Formula	Space group	Functional	Bulk modulus [GPa]
Ni3Ge2	Pnma	DFT-r2SCAN	173
rhombohedral MgZr2	R-3m, no. 166	DFT-r2SCAN	72
Cd3Te2S	P3m1	r²SCAN+rVV10	47
monoclinic TiSnSi	C2/c, no. 15	DFT-PBEsol	116
CaAgZn	Pnma	DFT-r2SCAN	53
La3ZnSn2	Pnma	r²SCAN+rVV10	52
tetragonal CaP2	I4122, no. 98	DFT-r2SCAN	37
monoclinic NaV2O4	C2/c, no. 15	r²SCAN+U	83